Computed values

compound, space group, case, functional, remark, result
W2VSi2Ge, Cmmm, -, PBEsol+DMFT, -, calculated band gap E_g 0.0 eV
GaAl2P2As, I-4m2, -, PBEsol, -, "speed of sound (shear waves, polycrystal) 3.651 km/s; Debye characteristic temperature from elastic data 437.3 K"
Hf2InN, R-3m, -, MACE-MPA-0 (machine-learned potential), -, bulk modulus B 140 GPa
K2AuF, R-3m, -, r2SCAN-L, -, V/N 26 Å³ per atom
TiV2Cu, F-43m, -, SevenNet-0 (machine-learned potential), -, shear modulus (VRH average) 28.67 GPa; VRH Young's modulus 80.70 GPa; stiffness matrix element C11 188.8 GPa; stiffness matrix element C12 123.1 GPa; stiffness matrix element C44 26.19 GPa; polycrystalline Poisson's ratio ν (Hill average) 0.407
L12 TiPd3, Pm-3m, "ε_[111] = -1.5%, uniaxial", MEAM (force field), -, lowest q = 0 optical phonon frequency ν_opt (minus sign if imaginary) 132.7 cm⁻¹
NbZn2, I4/mmm, -, r2SCAN, -, ΔH_f -0.1 eV/atom
RbTaSI4, C2, -, DD-RSH-CAM, -, calculated band gap E_g 2.6 eV
CaGa2As2O7, R32, -, MACE-MPA-0 (machine-learned potential), without LO-TO splitting, top zone-centre optical mode 879 cm⁻¹
SrLaCu2P2, P-3m1, using the SrLaPt2P2 cell parameters, r2SCAN, -, ρ(300 K) 78 μΩ-cm
CsRbCaBrI3, Imm2, -, TPSS, -, calculated band gap E_g 4.2 eV
LiYPtSi, F-43m, -, MACE-MPA-0 (machine-learned potential), without LO-TO splitting, top zone-centre optical mode 399 cm⁻¹
Ca2TiGeO6, Fm-3m, -, HSE06, -, calculated band gap E_g 4.5 eV
Cd3Sn2SeTe4, I4mm, -, HSE06, -, V/N 29 Å³ per atom
Zr2PdIn, P4/mmm, -, r2SCAN, -, mean density of states in a window of roughly ±0.2 eV centred on E_F 0.763 states/eV per atom; average band velocity magnitude at E_F 3.933 10⁵ m/s; ħω_p (directional average) 4.496 eV; ω_p (basal plane) 4.458 eV; intraband plasma energy for polarisation parallel to the c axis 4.570 eV; (ρλ)_avg over directions 12.36 10⁻¹⁶ Ω m²
AgLa2Y, I-4m2, -, r2SCAN, -, lowest q = 0 optical phonon frequency ν_opt (minus sign if imaginary) -33.89 cm⁻¹
Ca2Au, Cmce, "+1% [100] uniaxial strain, lateral dimensions fixed", HISS, -, mean density of states in a window of roughly ±0.2 eV centred on E_F 0.582 states/eV per atom
KRb3AuICl2, Pm, -, HSE06, -, ΔH_f -1.5 eV/atom
β-V2H, C2/m, -, PET-OMAD-S (machine-learned potential), -, V/N 9 Å³ per atom
SrCrF6, P312, -, PBEsol, -, "stiffness matrix element C44 30.28 GPa; maximum site-projected spin moment 1.903 μB; polycrystalline Poisson's ratio ν (Hill average) 0.349; speed of sound (longitudinal, polycrystalline) 3.846 km/s; speed of sound (shear waves, polycrystal) 1.853 km/s; Debye characteristic temperature from elastic data 249.0 K"
V7Mo, I4/mmm, -, HISS, -, V/N 13 Å³ per atom
TiVGe, I4/mmm, -, HSE12+SOC, -, mean density of states in a window of roughly ±0.2 eV centred on E_F 0.394 states/eV per atom
ordered GaAlTe1.5S0.5Se, P1, -, HISS, -, V/N 28 Å³ per atom
SiSn, P-6m2, -1% biaxial strain in the (0001) plane, M06-SX, -, calculated E_g (direct) 0.858 eV